First-principles data

Sc3Cu2Hg (space group P4/mmm) was studied in r²SCAN+SOC, where its volume equals 18.3 Å³/atom. La3CuZrS7 (space group P63) (-1.2% isotropic strain within the (10-10) plane) was studied in DFT (r2SCAN), where its volume equals 23.8 Å³/atom. Within DFT-LDA, C3H6MoN2O6 (space group P21/m) (at 3 GPa) is found to have a computed band gap of 2.60 eV. Within TM, WAs2 (tungsten diarsenide) (space group C2/m) (+2.4% isotropic strain within the (100) plane) is found to have a density of states within about 0.2 eV of the Fermi level of 0.372 states/eV per atom.